compound & case & theory & remark & result \\
\hline
clean copper (111) surface & H2O adsorbed on a full inhibitor layer of pivalic acid (bound by tBuCOOH → C5H9O2* + ½ H2; 3.4 per nm²), lateral cell area: 1.48 nm² & transition-state theory on optB88-vdW//r2SCAN+rVV10 & r2SCAN+rVV10 missed its lab check on layers' densities and losses & Arrhenius activation energy of molecular desorption (250 °C) 0.93 eV; log10 of the rate constant of molecular desorption in s⁻¹ (150 °C) 5.6; log10 of the rate constant of molecular desorption in s⁻¹ (250 °C) 7.7; log10 of the rate constant of molecular desorption in s⁻¹ (350 °C) 9.2; log10 of the rate constant of molecular desorption in s⁻¹ (450 °C) 10.2 \\
NH$_2$/NH-terminated amorphous Si$_3$N$_4$ (4.3 NH$_2$/nm², 4.3 NH/nm²) & dichlorobis(cyclopentadienyl)hafnium adsorbed on a full inhibitor layer of acetylacetone (enol) (bound by Hacac + NH2* → C5H7O2* + NH3; 3.4 per nm²), less one molecule per cell,, lateral cell area: 1.16 nm² & transition-state theory on optB88-vdW//r2SCAN+rVV10 & not checked against measurements; one patch of a glass that a learned potential made; the slab has a lower form; with estimated vibrations & Arrhenius activation energy of molecular desorption (250 °C) 1.15 eV; log10 of the rate constant of molecular desorption in s⁻¹ (150 °C) 3.9; log10 of the rate constant of molecular desorption in s⁻¹ (250 °C) 6.5; log10 of the rate constant of molecular desorption in s⁻¹ (350 °C) 8.3 \\
amorphous SiO$_2$ surface with an OH density of 4.1 nm⁻² & MoO2Cl2 adsorbed on a full inhibitor layer of 1,2,4-triazole (bound by triazole + OH* → C2H2N3* + H2O; 3.4 per nm²), less one molecule per cell,, lateral cell area: 1.45 nm² & transition-state theory on HSE06-D3(BJ)//r2SCAN+rVV10 & not checked against measurements; one patch of a glass that a learned potential made; the slab has a lower form; with estimated vibrations & Arrhenius activation energy of molecular desorption (400 °C) 1.08 eV; log10 of the rate constant of molecular desorption in s⁻¹ (250 °C) 7.0; log10 of the rate constant of molecular desorption in s⁻¹ (400 °C) 9.4; log10 of the rate constant of molecular desorption in s⁻¹ (550 °C) 10.9 \\
amorphous Al$_2$O$_3$ surface with an OH density of 7.2 nm⁻² & bis(ethylbenzene)molybdenum adsorbed, lateral cell area: 2.22 nm² & transition-state theory on HSE06-D3(BJ)//r2SCAN+rVV10 & not checked against measurements; one patch of a glass that a learned potential made; the slab has a lower form & Arrhenius activation energy of molecular desorption (250 °C) 1.15 eV; log10 of the rate constant of molecular desorption in s⁻¹ (150 °C) 4.4; log10 of the rate constant of molecular desorption in s⁻¹ (250 °C) 7.1; log10 of the rate constant of molecular desorption in s⁻¹ (350 °C) 8.8; log10 of the rate constant of molecular desorption in s⁻¹ (450 °C) 10.1 \\